Calculated properties

Q: What does DFT (PBEsol) give for In1 N7 Sc6 (space group R-3m, #166) (2 GPa)?
A: The relative volume change is -0.931 %.

Task: estimate the PBE+D3(BJ) result for Mg1 O2 Sn1 (space group P4mm, #99) (2 GPa).
Answer: relative volume change -7.469 %

Task: estimate the DFT (PBE) result for Ga2 La1 O6 Y1 (space group P4/mmm, #123) (6 GPa).
Answer: relative volume change -3.079 %

Q: What does r2SCAN meta-GGA give for InAl4Sb5 (space group R3m) (at 2 GPa)?
A: The relative volume change is -3.414 %.

Task: estimate the PBE+D3(BJ) result for Mo1 Re1 S4 (space group P-3m1, #164) (2 GPa).
Answer: relative volume change -3.234 %

Q: What does DFT (PBE) give for PtCdC2 (space group P4/nmm) (at 5 GPa)?
A: The relative volume change is -4.062 %.

Q: What does PBE+D3(BJ) give for tellurium diiodide (TeI₂) (space group P4₂/mnm, #136) (2 GPa)?
A: The relative volume change is -11.91 %.

Task: estimate the r2SCAN meta-GGA result for Cu6 Mo1 Nb1 (space group P-6m2, #187) (4 GPa).
Answer: relative volume change -2.079 %

Task: estimate the DFT (PBE) result for As1 In2 Sb1 (space group P-4m2, #115) (4.5 GPa).
Answer: relative volume change -8.364 %

Q: What does DFT (PBEsol) give for Al1 Mo1 N2 (space group P-3m1, #164) (6 GPa)?
A: The relative volume change is -1.842 %.

Task: estimate the r2SCAN meta-GGA result for Fe7 Ru1 (space group P-6m2, #187) (8 GPa) (remark: doubtful).
Answer: relative volume change -2.332 %

Task: estimate the DFT (PBEsol) result for Al2 P1 Sb1 (space group P4/mmm, #123) (1.5 GPa).
Answer: relative volume change -1.763 %

Task: estimate the DFT (PBEsol) result for zirconium germanate (ZrGeO₄) (space group I-4m2, #119) (2 GPa).
Answer: relative volume change -1.078 %

Task: estimate the DFT (PBE) result for HfTiS4 (space group P-4m2) (at 16 GPa).
Answer: relative volume change -12.29 %

Q: What does DFT (PBE) give for Al1 Ga1 In2 S6 (space group P-6m2, #187) (3 GPa)?
A: The relative volume change is -3.632 %.

Q: What does DFT (PBEsol) give for Al2 O6 Sr1 Zr1 (space group R32, #155) (4 GPa)?
A: The relative volume change is -2.033 %.

Task: estimate the rev-vdW-DF2 result for WZrS3Se (space group P3m1) (at 2 GPa).
Answer: relative volume change -4.439 %

Q: What does r2SCAN meta-GGA give for HZO (HfZrO₄) (space group R-3m, #166) (6 GPa)?
A: The relative volume change is -2.122 %.

Q: What does r2SCAN+rVV10 give for Bi2 Ga2 Ge1 Te7 (space group P3m1, #156) (6 GPa)?
A: The relative volume change is -11.85 %.

Task: estimate the DFT (PBEsol) result for In1 O3 Sc1 (space group P6₃/mmc, #194) (3 GPa).
Answer: relative volume change -1.741 %

Task: estimate the DFT (PBEsol) result for Hf1 O8 Si1 Sn1 Ti1 (space group I-4m2, #119) (4 GPa).
Answer: relative volume change -1.796 %

Q: What does DFT (PBEsol) give for YSc4GaN6 (space group P4mm) (at 6 GPa)?
A: The relative volume change is -2.960 %.

Q: What does DFT (PBEsol) give for Ge1 Sb2 Se4 (space group I-4m2, #119) (4 GPa)?
A: The relative volume change is -5.907 %.

Task: estimate the DFT (PBEsol) result for Ba3 O9 Ti2 Zr1 (space group P4mm, #99) (15 GPa).
Answer: relative volume change -7.283 %

Task: estimate the PBE+D3(BJ) result for Ga2 Se1 Te1 (space group P-6m2, #187) (2 GPa).
Answer: relative volume change -5.594 %

Q: What does DFT (PBE) give for Mo1 O9 W2 (space group P4/mmm, #123) (2.5 GPa)?
A: The relative volume change is -1.083 %.

Q: What does r2SCAN meta-GGA give for Cu5 Mo2 Ti3 (space group P3m1, #156) (15 GPa)?
A: The relative volume change is -8.047 %.

Q: What does DFT (PBEsol) give for L11 NiCu (1.5 GPa)?
A: The relative volume change is -0.726 %.

Q: What does DFT (PBE) give for lead metaantimonate (PbSb₂O₆) (space group P-31m, #162) (3 GPa)?
A: The relative volume change is -3.286 %.

Q: What does rev-vdW-DF2 give for Br1 Mn2 P1 (space group R3m, #160) (6 GPa)?
A: The relative volume change is -12.18 %.

Q: What does DFT (PBEsol) give for KLaZr2Se6 (space group P4/mmm) (at 1.5 GPa)?
A: The relative volume change is -2.222 %.

Task: estimate the DFT (PBE) result for Ga1 In1 N2 (space group P3m1, #156) (6 GPa).
Answer: relative volume change -3.851 %